Computed values

## CdI₂, neutral cadmium vacancy (V_Cd) in a sheet, 36-atom cell
HSE12 results
remark: doubtful: the run may have ended in a false, metastable or unconverged electronic or spin state
calculated widest gap near the Fermi level: 2.122 eV
largest spin moment on one atom: 0.219 μB

## tetragonal YScNb₂Ge₂ (No. 99), neutral hydrogen in an interstitial position (Hᵢ), 24-atom cell, from the pure elements
r²SCAN-L results
remark: doubtful: it includes the strain energy of another functional's geometry
defect formation energy: -0.80 eV

## monoclinic Al₆PAs₅ (No. 5), (100) face, 6.0 Å film
HISS results
remark: doubtful: it includes the strain energy of another functional's geometry
surface energy: 0.96 J/m2

## monoclinic Cs₂WO₂F₄ (No. 12), (010) face, 6.1 Å film
r2SCAN meta-GGA results
electron affinity: 2.54 eV